DFT results

Ba3Cu2As4 (C2/m); GGA-PBE; mean distance from the Cu site to its 4 nearest neighbours 2.528 Å